Calculated properties

Task: estimate the LAK on r2SCAN geometries result for a Zn atom (bonded to 4 O; 2.84 Å from the defect) at an O vacancy holding two H (charge +2; as one H on metal and a hydroxyl; the missing O was bonded to 2 In and 2 Zn; nearest metals Zn at 1.9 Å, In at 2.4 Å, Zn at 2.7 Å, In at 2.7 Å and Zn at 3.1 Å) in amorphous In-Zn-O with In:Zn = 1:2 (remark: such values missed their lab check; a learned potential made the glass).
Answer: C_Q (e²qQ/h) of ⁶⁷Zn 19.7 MHz